amorphous SiO2 surface bearing 4.1 OH groups per nm², bis(ethylcyclopentadienyl)ruthenium adsorbed on a full inhibitor layer of 1,2,4-triazole (bound by triazole + OH* → C2H2N3* + H2O; 3.4 per nm²), less one molecule per cell,, simulation cell cross-section 1.45 nm²
functional: optB88-vdW//r2SCAN+rVV10
remark: not checked against measurements; one patch of a glass that a learned potential made; the slab has a lower form
adsorption energy for molecular (undissociated) adsorption, negative if favourable: -1.18 eV